tetragonal (P42/nmc) ZrO₂ with Ge on 12.5% of the cation sites, the dopants occupying adjacent cation planes in turn, normal to the b axis of the polar phase (Zr₂₈Ge₄O₆₄ cell at its equilibrium lattice parameters) was studied in HSE06 on r2SCAN+rVV10 geometries (remark: the same calculation in r2SCAN+rVV10 missed its lab check; the monoclinic phase is strongly distorted), where its E − E_mono equals 12.5 meV per formula unit.

Within HSE06 on r2SCAN+rVV10 geometries, La-doped antipolar orthorhombic Pbca ZrO₂ with 18.8% La on the cation sites and 4.69% charge-compensating O vacancies on the O sites (0 GPa, Zr₂₆La₆O₆₁ quasirandom supercell, single configuration) (remark: not checked against measurements) is found to have an E − E_mono of 6.5 meV per formula unit.

antipolar orthorhombic (Pbca) HfO2 with Si on 12.5% of the cation sites, with the dopants filling adjacent cation planes in turn, normal to the polar phase's b axis (stress-free, Hf28Si4O64 cell) was studied in r2SCAN meta-GGA (remark: not checked against measurements; the monoclinic phase is strongly distorted), where its E − E_mono equals 141.2 meV per formula unit.

Within r2SCAN+rVV10, antipolar orthorhombic (Pbca) HfO₂ doped with 12.5 cat.% Si (0 GPa, Hf₂₈Si₄O₆₄ quasirandom supercell, single configuration) (remark: not checked against measurements; the monoclinic phase is strongly distorted) is found to have an E − E_mono of 114.1 meV per formula unit.

t-phase ZrO₂ (space group P42/nmc) with 18.8 cation% Si (0 GPa, Zr₂₆Si₆O₆₄ quasirandom supercell, single configuration) was studied in HSE06 on r2SCAN+rVV10 geometries (remark: the same calculation in r2SCAN+rVV10 missed its lab check; the monoclinic phase is strongly distorted; a more distorted form of the stress-free monoclinic phase is lower; the tetragonal cell is distorted, and is tetragonal only on average), where its E − E_mono equals -48.0 meV per formula unit.

t-phase ZrO₂ (space group P42/nmc) with 37.5 cation% Sn (0 GPa, Zr₂₀Sn₁₂O₆₄ quasirandom supercell, single configuration) was studied in DFT (PBEsol) (remark: the same calculation in r2SCAN+rVV10 missed its lab check; the monoclinic phase is strongly distorted), where its E − E_mono equals 45.6 meV per formula unit.

Within HSE06 on r2SCAN+rVV10 geometries, antipolar orthorhombic (Pbca) ZrO₂ doped with 12.5 cat.% Ge (0 GPa, Zr₂₈Ge₄O₆₄ quasirandom supercell, single configuration) (remark: not checked against measurements; the monoclinic phase is strongly distorted) is found to have an E − E_mono of 98.1 meV per formula unit.

Within DFT-LDA, antipolar orthorhombic (Pbca) ZrO2 with La on 12.5% of the cation sites and compensating vacancies on 3.12% of the O sites, with the dopants filling adjacent cation planes in turn, normal to the polar phase's c axis (Zr₂₈La₄O₆₂ cell at its equilibrium lattice parameters) (remark: not checked against measurements; the antipolar phase is strongly distorted) is found to have an E − E_mono of -50.5 meV per formula unit.

t-phase HfO₂ (space group P42/nmc) with 25 cation% Ge (0 GPa, Hf₂₄Ge₈O₆₄ quasirandom supercell, single configuration) was studied in r2SCAN meta-GGA (remark: the same calculation in r2SCAN+rVV10 missed its lab check; the monoclinic phase is strongly distorted; the tetragonal cell is distorted, and is tetragonal only on average), where its E − E_mono equals 11.1 meV per formula unit.

Within r2SCAN meta-GGA, tetragonal (P42/nmc) Hf₀.₅Zr₀.₅O₂ co-doped with 9.38 at.% Al and 9.38 at.% P (cation basis) (0 GPa, Hf₁₃Zr₁₃Al₃P₃O₆₄ quasirandom supercell, single configuration) (remark: the same calculation in r2SCAN+rVV10 missed its lab check; the tetragonal cell is distorted, and is tetragonal only on average) is found to have an E − E_mono of -63.4 meV per formula unit.

Within DFT-LDA, tetragonal (P42/nmc) Hf₀.₅Zr₀.₅O₂ co-doped with 9.38 at.% Y and 9.38 at.% P (cation basis) (0 GPa, Hf₁₃Zr₁₃Y₃P₃O₆₄ quasirandom supercell, single configuration) (remark: the same calculation in r2SCAN+rVV10 missed its lab check; a more distorted form of the stress-free monoclinic phase is lower; the tetragonal cell is distorted, and is tetragonal only on average) is found to have an E − E_mono of -122.8 meV per formula unit.

Within DFT-LDA, antipolar orthorhombic (Pbca) ZrO2 with Si on 12.5% of the cation sites, with the dopants clustered on neighbouring sites (Zr₂₈Si₄O₆₄ cell at its equilibrium lattice parameters) (remark: not checked against measurements; the monoclinic phase is strongly distorted) is found to have an E − E_mono of 68.2 meV per formula unit.

Within DFT (PBEsol), non-polar orthorhombic (Pbcn) Hf0.5Zr0.5O2 with Si on 18.8% of the cation sites (stress-free, one quasi-random Hf13Zr13Si6O64 cell) (remark: not checked against measurements; the monoclinic phase is strongly distorted) is found to have an E − E_mono of 47.6 meV per formula unit.

Ti-doped Pbcn HfO₂ (37.5 cat.% Ti) (0 GPa, Hf₂₀Ti₁₂O₆₄ quasirandom supercell, single configuration) was studied in r2SCAN+rVV10 (remark: not checked against measurements), where its E − E_mono equals 26.5 meV per formula unit.

t-phase ZrO₂ (space group P42/nmc) with 12.5 cation% Si (0 GPa, Zr₂₈Si₄O₆₄ quasirandom supercell, single configuration) was studied in DFT-LDA (remark: the same calculation in r2SCAN+rVV10 missed its lab check; the monoclinic phase is strongly distorted; a more distorted form of the stress-free monoclinic phase is lower; the tetragonal cell is distorted, and is tetragonal only on average), where its E − E_mono equals -66.8 meV per formula unit.